Q: What does r2SCAN give for RbPr2LuRe2O12 (C2/c, #15) (remark: 4f moments left out)?
A: The magnetization M is 0.0 μ_B/atom.

Task: estimate the r2SCAN result for Zr3GeB4 (P-6m2).
Answer: magnetization M 0.0 μ_B/atom

Task: estimate the r2SCAN+rVV10 result for CoSbSe (P213, #198).
Answer: magnetization M 0.0 μ_B/atom

Task: estimate the r2SCAN+U result for Sr2CuTaO6 (C2/m, #12).
Answer: magnetization M 0.0 μ_B/atom

Task: estimate the r2SCAN result for Ta10Ga5GeC2 (Pmma, #51).
Answer: magnetization M 0.0 μ_B/atom

Task: estimate the r2SCAN+rVV10 result for CsSm5Te8 (C2/m) (remark: 4f moments left out).
Answer: magnetization M 0.0 μ_B/atom

Q: What does r2SCAN give for La3Ti2Ge4N11 (P4)?
A: The magnetization M is 0.0 μ_B/atom.

Task: estimate the r2SCAN result for Sc3Co4Ag (Im-3m, #229).
Answer: magnetization M 0.0 μ_B/atom

Task: estimate the r2SCAN result for Al4Sb3Te (I-42m, #121).
Answer: magnetization M 0.0 μ_B/atom

Q: What does r2SCAN give for TiTaSbO6 (C2, #5)?
A: The magnetization M is 0.0 μ_B/atom.

Task: estimate the r2SCAN result for PaTa2B3O12 (C2/c, #15).
Answer: magnetization M 0.0 μ_B/atom

Task: estimate the r2SCAN+rVV10 result for Pb7Sb2F20 (C2/m, #12).
Answer: magnetization M 0.0 μ_B/atom

Q: What does HSE06 give for NaLuMg6S8 (Immm)?
A: The magnetization M is 0.0 μ_B/atom.

Q: What does r2SCAN+rVV10 give for Ti5Ru5Sb (P3m1, #156)?
A: The magnetization M is 0.0 μ_B/atom.

Q: What does r2SCAN give for KAg3Au2 (Cmmm, #65)?
A: The magnetization M is 0.0 μ_B/atom.

Task: estimate the r2SCAN result for MgTi2N3 (P-3m1, #164).
Answer: magnetization M 0.0 μ_B/atom

Task: estimate the r2SCAN+rVV10 result for MgMoN2 (P63/mmc, #194).
Answer: magnetization M 0.0 μ_B/atom

Task: estimate the r2SCAN result for TlBiO2 (Pm, #6).
Answer: magnetization M 0.0 μ_B/atom

Task: estimate the r2SCANh result for LiCr(TeO3)2 (P3, #143).
Answer: magnetization M 0.0 μ_B/atom

Q: What does r2SCAN+U give for VO(SO4) (vanadium(IV) oxide sulfate) (C2, #5) (remark: the magnetic order is undecided)?
A: The magnetization M is 0.1 μ_B/atom.

Task: estimate the HSE06 result for CsIn(TeO3)BrCl (P-1, #2).
Answer: magnetization M 0.0 μ_B/atom

Task: estimate the r2SCAN result for NaCaAt3 (R3c, #161).
Answer: magnetization M 0.0 μ_B/atom

Task: estimate the HSE06 result for Na2MgCd3Al2Te8 (P1).
Answer: magnetization M 0.0 μ_B/atom

Task: estimate the r2SCAN+rVV10 result for K2Cd2W2Te4Br3Cl3 (P-3, #147).
Answer: magnetization M 0.0 μ_B/atom